DFT results

hydroxyl-terminated α-Al2O3(0001) at a bridging OH coverage of 15.3 nm⁻², O atom (in CH3AlClO3; bonded to C and O; accepting an H bond from O) of the adsorbed product of the step O-AlMeCl* + O3 → O-AlCl(OOOMe)* (earlier: AlMe2Cl monomer binds at O-H and loses Me as CH4), coverage = 0.73/nm2 by r2SCAN+rVV10 (remark: the product may have lower forms) => bond length d(O-C) 1.42 Å, d(O–O) 1.47 Å, H···A hydrogen-bond length (accepted from O) 2.29 Å, height above the topmost non-hydrogen atom of the adsorbate-free surface 2.9 Å